When a sheet of RhSb3S8 [R-3m] (1 layer) is calculated with HSE06+D3(BJ), the density of states within about 0.2 eV of the Fermi energy is 0.310 states/eV per atom.

When the (001) surface of RhPt2 [I41/amd] (17.4 Å film) is calculated with LDA, the density of states within about 0.2 eV of the Fermi energy is 1.845 states/eV per atom.

When a sheet of Zr2TaS6 [C2/m] (1 layer) is calculated with r2SCAN, the density of states within about 0.2 eV of the Fermi energy is 0.336 states/eV per atom.

We ran HSE06 on HfMoSi (10-10) [P-62m] (6.1 Å thick film) and found that its density of states within about 0.2 eV of the Fermi energy is 0.579 states/eV per atom.